C₂₀H₃₀F₆FeP (space group #12)
functional: r2SCAN+rVV10
mh* (3° from a): 30 m0

PbGa₂Br₈ (space group #12)
functional: r2SCAN+rVV10 shifted to the HSE06 gap
refractive index n along [010] at λ = 589 nm: 1.91
refractive index (589 nm, 24° from c): 1.99
refractive index at 589 nm in a direction 17° from the a axis: 2.02

V₂CoIr (space group #123)
functional: r²SCAN
shear modulus G: 88.6 GPa
elastic modulus (E): 237 GPa
ν: 0.34
mass density: 11.5 g/cc
B: 239 GPa
universal elastic anisotropy index: 1.2

PdTiO₄ (space group #109)
functional: r²SCAN
mn* parallel to the (001) plane: 1.1 m0
effective electron mass in the c direction: 0.92 m0

Ba₂PdPtIn₄ (space group #38)
functional: r²SCAN
electron occupation of the 5p subshell per barium atom: 5.9
occupied Ba 5p band center relative to the Fermi level: -13.96 eV
electron occupation of the 4d subshell per palladium atom: 9.4
occupied Pd 4d band center relative to the Fermi level: -3.13 eV
electron occupation of the 5d subshell per platinum atom: 9.2
occupied Pt 5d band center relative to the Fermi level: -3.16 eV

Sr₃Ni₃Cu (space group #63)
functional: r²SCAN
hyperbolic bandwidth: 0.00 eV
average interband ε₂ between 800 and 2500 nm: 28

Ca₉Bi₃N₂ (space group #164)
functional: r2SCAN+rVV10
V/N: 26 A^3/atom

C14H10ClNO2 (space group Cc)
functional: HSE06
calculated band gap Eg: 3.8 eV

K₂Ga₂As₂O₇ (space group #44)
functional: r2SCAN shifted to the HSE06 gap
static refractive index n(0): 1.68
high-frequency dielectric constant: 2.81
n(589 nm): 1.70
long-wavelength Δn: 0.046
optical anisotropy Δn (589 nm): 0.051
Abbe number Vd: 34

Rb3Ho3ThTe8 (space group R-3m)
functional: r2SCAN+rVV10
mn* parallel to the (001) plane: 0.64 m0
effective electron mass in the c direction: 0.90 m0

NiRh₃Ga (space group #63)
functional: r²SCAN
partial DOS of Ni 3d states at EF per eV and Ni atom: 0.83
partial DOS of Rh 4d states at EF per eV and Rh atom: 1.22
partial DOS of Ga 4s states at EF per eV and Ga atom: 0.039
partial DOS of Ga 4p states at EF per eV and Ga atom: 0.14

La₂Y₄Sn₃O₂ (space group #139)
functional: r²SCAN
main component Vzz of the EFG tensor at O: 0.04 ×10²¹ V/m²
quadrupole asymmetry parameter for oxygen: 0.00
magnitude of the O quadrupole coupling constant: 0.026 MHz
highest O NQR frequency: 0.008 MHz

Ni13ZnGe8 (space group P3121)
functional: r²SCAN
average Ni Bader charge: -0.11 e
average Zn Bader charge: 0.35 e
average Ge Bader charge: 0.14 e

Cu₂FeGeTe₄ (space group #121)
functional: r2SCAN+rVV10
Cu–Te nearest-neighbor distance: 2.54 angstrom
Fe–Te nearest-neighbor distance: 2.60 angstrom
Ge–Te nearest-neighbor distance: 2.65 angstrom

Ti3CSbN (space group P-3m1)
functional: r²SCAN
lightness in the CIE L*a*b* color space: 78
a*: 6
CIELAB b* (+ yellow, − blue): 10
CIELAB chroma: 12

YPt2O4 (space group I41/a)
functional: r²SCAN
hyperbolic bandwidth: 1.38 eV
average interband ε₂ between 800 and 2500 nm: 2.7

Ca₂NiFeN₂ (space group #47)
functional: r²SCAN
Ni–N nearest-neighbor distance: 1.77 angstrom
Fe–N nearest-neighbor distance: 1.82 angstrom
Ca–N nearest-neighbor distance: 2.51 angstrom

Y₇Co₂Te₂ (space group #44)
functional: r²SCAN
second-order elastic constant C11: 106 GPa
second-order elastic constant C12: 37.0 GPa
second-order elastic constant C13: 38.3 GPa
second-order elastic constant C22: 101 GPa
second-order elastic constant C23: 38.5 GPa
second-order elastic constant C33: 92.9 GPa

PbLa₃I₃ (space group #214)
functional: r2SCAN+rVV10
main component Vzz of the EFG tensor at Pb: 1.45 ×10²¹ V/m²
quadrupole asymmetry parameter for lead: 0.00
main component Vzz of the EFG tensor at La: 6.91 ×10²¹ V/m²
quadrupole asymmetry parameter for lanthanum: 0.31
magnitude of the La quadrupole coupling constant: 34.4 MHz
highest La NQR frequency: 7.30 MHz

Gd₅In₃ (space group #140)
functional: r²SCAN
largest magnetic moment from the spin density integrated over an atomic sphere: 7.41 μ_B
E(best non-AM order) − E(best AM order): -45 meV per magnetic atom

Ti₂FeB₂ (space group #65)
functional: r²SCAN
ħω_p (intraband, unscreened): 4.23 eV
minimum unscreened ħω_p over polarizations: 2.66 eV
energy of the lowest-lying plasmon: 21.02 eV
solar absorptance αs (opaque): 45 %
visible light transmittance of a 10 nm film: 23 %
hyperbolic bandwidth: 0.00 eV

C₁₃H₁₀BrF₃N₂O₂ (space group #2)
functional: r2SCAN+rVV10
V/N: 10 A^3/atom

V₄FePt₅ (space group #123)
functional: r²SCAN
Fe-site μ_spin magnitude (incl. SOC): 3.26 μ_B

AgCd₃PS₆ (space group #9)
functional: r²SCAN
electron effective mass for density of states calculations: 0.40 m0
effective density of states in the conduction band at 300 K: 6.4e+18 cm⁻³
energy offset of the second conduction band from the first: 0.30 eV
effective mass of holes: 1.8 m0
hole density-of-states effective mass: 3.6 m0
effective valence band density of states (300 K): 1.7e+20 cm⁻³